crystal, symmetry, case, theory, density of states within about 0.4 eV of the Fermi level [states/eV per atom]
C2 Nb2 Ta1 Ti1, P3m1, "substitutional Hf impurity at the Ta site, sublattice concentration 1/4", TPSS, 0.624